r²SCAN gives Al$_{12}$Ti in Im-3, #204 a shear modulus of 27 GPa and a Young's modulus of 72 GPa.

r²SCAN predicts that Nb2InB in Cmcm has a density of 7.90 g/cm³, an energy above competing phases of 182 meV/atom, a cohesive energy of 5.68 eV/atom and a states at Fermi level of 0.40 per eV per atom.

r²SCAN+rVV10 predicts that tetradymite-type Bi$_{2}$TeSe$_{2}$ has a shear modulus of 20 GPa and a Young's modulus of 49 GPa.

r²SCAN gives Au$_{17}$OsZr$_{36}$C$_{18}$ in P-6m2, #187 a density of 9.59 g/cm³, a cohesive energy of 6.40 eV/atom and a states at Fermi level of 0.84 per eV per atom.